DFT results

## zirconium titanium nitride Zr3Ti4N7 [R-3m]
PBEsol results
density of electronic states g(E) within roughly 0.4 eV on either side of the Fermi level: 0.371 states/eV per atom

## hafnium germanide Hf2Ge [I4/mcm]
vdW-DF3-opt2 results
density of electronic states g(E) within roughly 0.4 eV on either side of the Fermi level: 0.447 states/eV per atom

## cobalt aluminum silicide Co2AlSi2 [P-3m1], substitutional Li impurity at the Co site, sublattice concentration 1/12
optB88-vdW results
density of electronic states g(E) within roughly 0.4 eV on either side of the Fermi level: 0.287 states/eV per atom

## RuRh4 intermetallic [C2/m], neutral Ru antisite on the Rh site, 30-atom supercell
r2SCAN+rVV10 results
density of electronic states g(E) within roughly 0.4 eV on either side of the Fermi level: 1.140 states/eV per atom

## Nb2WMo [F-43m], neutral Nb vacancy (next to 4 Mo and 4 Nb), 32-atom cell
PBEsol results
density of electronic states g(E) within roughly 0.4 eV on either side of the Fermi level: 0.735 states/eV per atom

## platinum zinc antimonide Pt6ZnSb [Fm-3m], neutral Zn vacancy defect, 32-atom supercell
r2SCAN results
density of electronic states g(E) within roughly 0.4 eV on either side of the Fermi level: 0.582 states/eV per atom

## HfTiAl4 intermetallic [F-43m]
SCAN+rVV10 results
density of electronic states g(E) within roughly 0.4 eV on either side of the Fermi level: 0.379 states/eV per atom

## strontium platinum zinc germanide Sr2PtZn3Ge4 [P-4m2], neutral Pt antisite on the Ge site (site 1 of 3), 30-atom supercell
r2SCAN results
density of electronic states g(E) within roughly 0.4 eV on either side of the Fermi level: 0.356 states/eV per atom

## Pt2AgGa intermetallic [P4/mmm], neutral Ga vacancy defect, 32-atom supercell
r2SCAN results
density of electronic states g(E) within roughly 0.4 eV on either side of the Fermi level: 0.270 states/eV per atom

## magnesium rhodium boride Mg2Rh5B4 [Fmmm], substitutional N impurity at the B site, 8.33% N substitution
AM05 results
density of electronic states g(E) within roughly 0.4 eV on either side of the Fermi level: 0.217 states/eV per atom

## Ti4MoCu3 [P4/mmm], Mn substituting for Mo, 1 in 4
PBEsol results
density of electronic states g(E) within roughly 0.4 eV on either side of the Fermi level: 1.064 states/eV per atom
spin polarisation of the electronic states near the Fermi level: 3.18 %
net spin magnetic moment per cell: 6.566 μ_B

## WFe4Zn intermetallic [F-43m], neutral Fe antisite on the Zn site, 24-atom supercell
r2SCAN results
density of electronic states g(E) within roughly 0.4 eV on either side of the Fermi level: 0.641 states/eV per atom
spin polarisation of the electronic states near the Fermi level: 7.27 %
net spin magnetic moment per cell: 34.46 μ_B
max. atomic spin moment ms: 3.027 μ_B

## ScPd2Ni [P4/mmm], neutral Pd vacancy, 32-atom cell
HSE06 results
remark: doubtful: the cells may be in different spin or electronic states, so their differences needn't come from the stated change
density of electronic states g(E) within roughly 0.4 eV on either side of the Fermi level: 0.227 states/eV per atom
spin polarisation of the electronic states near the Fermi level: -40.34 %
net spin magnetic moment per cell: 5.821 μ_B
max. atomic spin moment ms: 0.902 μ_B

## Ti3GeN2 [P6_3/mmc], neutral Ti vacancy defect (6-fold site), 48-atom supercell
HSE06 results
density of electronic states g(E) within roughly 0.4 eV on either side of the Fermi level: 0.354 states/eV per atom

## LaScCu4 intermetallic [Cmmm]
r2SCAN results
density of electronic states g(E) within roughly 0.4 eV on either side of the Fermi level: 0.658 states/eV per atom

## La2Au7Al3 intermetallic [P2/m]
r2SCAN+SOC results
density of electronic states g(E) within roughly 0.4 eV on either side of the Fermi level: 0.437 states/eV per atom